Computed values

BaSe2O5 (C2/c) by rVV10 → bulk modulus 32 GPa
Co5Ni4Ag3 (Cm) by EAM (force field) → bulk modulus 134 GPa
Sr₄ZnCdO₆ (C2/m) by MACE-MPA-0 (machine-learned potential) → bulk modulus 85 GPa
Ca₂SnSiO₆ (C2/m) by DFT-r2SCAN → bulk modulus 175 GPa
Ti₂V₂Ir (I4/mmm) by DFT-PBEsol → bulk modulus 197 GPa
AgCu₆ (R3̄) by DFT-PBEsol → bulk modulus 158 GPa
K₄Ta₃BiO₁₂ (Im3̄m) by MACE-MPA-0 (machine-learned potential) → bulk modulus 149 GPa
SnBiSbTe₄ (P2/m) by rVV10 → bulk modulus 35 GPa
In₂AlGaS₄ (C2) by DFT-PBEsol → bulk modulus 24 GPa
Sc₃Ir₂Cu (Cmmm) by PET-OMat-S (machine-learned potential) → bulk modulus 130 GPa
AlGa₃Te₂SSe (Cm) by PET-OMAD-S+D3(BJ) (machine-learned potential) → bulk modulus 34 GPa
Ga₄P₂SbAs (Pm) by MACE-MPA-0 (machine-learned potential) → bulk modulus 68 GPa
In₄Ga₂SbP₅ (C2/m) by PET-OMat-S (machine-learned potential) → bulk modulus 64 GPa
VMnRuZn (F4̄3m) by DFT-PBEsol (remark: doubtful) → bulk modulus 204 GPa
K5LiSb2 (R-3m) by MACE-MPA-0 (machine-learned potential) → bulk modulus 15 GPa
NbRu₅Al₄ (P4/mmm) by DFT-PBEsol → bulk modulus 224 GPa
Al₂CS (I4̄2d) by DFT-PBEsol → bulk modulus 117 GPa
RbPt2S3 (R-3m) by PET-OMat-S+D3(BJ) (machine-learned potential) → bulk modulus 36 GPa
In₄Al₄As₅PSb₂ (P1) by DFT-PBEsol → bulk modulus 60 GPa
Sr4RhAg (C2/c) by PET-OMAD-S (machine-learned potential) → bulk modulus 23 GPa
CrMn₂Si (P4/mmm) by DFT-r2SCAN → bulk modulus 282 GPa
Cr₃Co₅ (Cmmm) by DFT-PBEsol → bulk modulus 279 GPa
BaAlInPo4 (I222) by PET-MAD-S 1.6 (machine-learned potential) → bulk modulus 21 GPa
NbVN₂ (Imm2) by MACE-MPA-0 (machine-learned potential) → bulk modulus 327 GPa